Within r2SCAN+D3(BJ), S6TaW2 (Cm) is found to have an average DOS within approximately ±0.2 eV of the Fermi level of 0.287 states/eV per atom.
Fe2InSe2 (I4/mmm) was studied in WC, where its average DOS within approximately ±0.2 eV of the Fermi level equals 0.618 states/eV per atom, its spin polarization around the Fermi energy equals 14.33 %, its maximum local spin moment equals 2.484 Bohr magnetons, its magnetocrystalline anisotropy energy E_MCA (positive favors an easy axis) equals 0.113 meV atom⁻¹, its MCA energy density (+ easy axis, − easy plane) equals 0.955 MJ/m³ and its orbital moment m_orb of the most strongly magnetic element equals 0.091 Bohr magnetons.
Within N12, SrMg4Ag5 (P4/mmm) (remark: doubtful) is found to have an average DOS within approximately ±0.2 eV of the Fermi level of 0.420 states/eV per atom.
Within r²SCAN, In (I4/mmm) (uniaxial ε_[001] = +3%, ε_⊥ = 0) is found to have an average DOS within approximately ±0.2 eV of the Fermi level of 0.409 states/eV per atom and a Fermi-surface average of v_F of 16.16 10⁵ m/s.
CsCl-type PbS (at 3 GPa) was studied in DFT-LDA, where its average DOS within approximately ±0.2 eV of the Fermi level equals 0.415 states/eV per atom and its Fermi-surface average of v_F equals 6.194 10⁵ m/s.
Ba2SnZn2 (C2/c) was studied in HISS, where its average DOS within approximately ±0.2 eV of the Fermi level equals 0.490 states/eV per atom.
Within DFT-LDA, MoS6SnTi (P3m1) is found to have an average DOS within approximately ±0.2 eV of the Fermi level of 0.221 states/eV per atom.
Pb3Hg2Se2Te3 (Immm) was studied in WC, where its average DOS within approximately ±0.2 eV of the Fermi level equals 0.172 states/eV per atom.
Within optB88-vdW, CNZr4 (Cmmm) is found to have an average DOS within approximately ±0.2 eV of the Fermi level of 0.654 states/eV per atom.
Within HSE, Au4W (R-3m) is found to have an average DOS within approximately ±0.2 eV of the Fermi level of 0.419 states/eV per atom.
AgCuSe6 (C2/m) (-1% biaxial strain in the (100) plane) was studied in vdW-DF2, where its average DOS within approximately ±0.2 eV of the Fermi level equals 0.363 states/eV per atom.
Within mBEEF, Mg2Au2Ga (Immm) (+2% biaxial strain in the (010) plane) is found to have an average DOS within approximately ±0.2 eV of the Fermi level of 0.292 states/eV per atom, an elastic strain energy of 6.281 meV atom⁻¹ and a mean biaxial stress (tension positive) of 2.974 GPa.
B3W2 (Imm2) ((100) in-plane biaxial strain of +1%, no out-of-plane cell relaxation) was studied in r2SCAN-L, where its average DOS within approximately ±0.2 eV of the Fermi level equals 0.270 states/eV per atom.
Within r2SCAN+rVV10, MoSe4Ta2Te2 (P3m1) ((0001) in-plane biaxial strain of +4.5%) is found to have an average DOS within approximately ±0.2 eV of the Fermi level of 0.698 states/eV per atom, an elastic strain energy of 53.45 meV atom⁻¹ and a mean biaxial stress (tension positive) of 7.253 GPa.
Within r²SCAN, GeHf3O (Cmcm) (uniaxial strain ε = -2.4% along [100]) (remark: doubtful: the k-mesh, or the interpolation on it, may be too coarse) is found to have an average DOS within approximately ±0.2 eV of the Fermi level of 0.274 states/eV per atom.
RuCoPbO6 (P312) (-2.25% uniaxial strain along [0001], other dimensions held) was studied in GGA-PBEsol, where its average DOS within approximately ±0.2 eV of the Fermi level equals 0.431 states/eV per atom, its spin polarization around the Fermi energy equals 36.10 %, its maximum local spin moment equals 0.622 Bohr magnetons, its elastic strain energy equals 2.069 meV atom⁻¹ and its uniaxial tensile stress (negative in compression) equals -1.905 GPa.
CuCoSe2 (P-4m2) was studied in HSE (remark: not the ground state), where its average DOS within approximately ±0.2 eV of the Fermi level equals 0.417 states/eV per atom, its spin polarization around the Fermi energy equals 4.69 % and its maximum local spin moment equals 2.488 Bohr magnetons.
Within DFT-LDA, Al2Mn (P4/mmm) (same cell size and shape as MnGa2) is found to have an average DOS within approximately ±0.2 eV of the Fermi level of 0.895 states/eV per atom, a Fermi-surface average of v_F of 2.705 10⁵ m/s, a spin polarization around the Fermi energy of 26.75 % and a maximum local spin moment of 0.806 Bohr magnetons.
Hf2ZrCo (Cmc21) was studied in r2SCAN-L, where its average DOS within approximately ±0.2 eV of the Fermi level equals 1.263 states/eV per atom.
Ga5IrZr (P4/mmm) ((001) in-plane biaxial strain of +2%, no out-of-plane cell relaxation) was studied in v2-sregTM, where its average DOS within approximately ±0.2 eV of the Fermi level equals 0.403 states/eV per atom.
Within vdW-DF-cx, La4Pb2O (I4/mmm) (-3.6% uniaxial strain along [100], other dimensions held) is found to have an average DOS within approximately ±0.2 eV of the Fermi level of 1.158 states/eV per atom.
Within GGA-PBEsol, NbV6W (P4/mmm) is found to have an average DOS within approximately ±0.2 eV of the Fermi level of 1.605 states/eV per atom.
Within GGA-PBEsol, NiAuAg3In (P-6m2) is found to have an average DOS within approximately ±0.2 eV of the Fermi level of 0.417 states/eV per atom.
Within GGA-PBEsol, Al6MoNb (P4/mmm) (uniaxial ε_[001] = -4.5%, ε_⊥ = 0) is found to have an average DOS within approximately ±0.2 eV of the Fermi level of 0.486 states/eV per atom, an elastic strain energy of 28.55 meV atom⁻¹ and a uniaxial tensile stress (negative in compression) of -13.82 GPa.